We ran PET-OMat-S (machine-learned potential) on Ag2Cu2NiPdSn2 (Pm) (periodic 1/1 multilayer) and found that its bulk elastic modulus is 108 GPa.